{"compound": "CsSrI3", "space_group": "Cmcm", "method": "G0W0 from r²SCAN (with r²SCAN's spin-orbit coupling added)", "calculated least direct gap by G0W0 with spin-orbit coupling [eV]": 6.03, "calculated excess of the least direct gap over the band gap by G0W0 with spin-orbit coupling [eV]": 0.00}
{"compound": "Cu3ITe3Ti", "space_group": "R3m, #160", "method": "r²SCAN+rVV10", "net magnetic moment [μB per atom]": 0.0}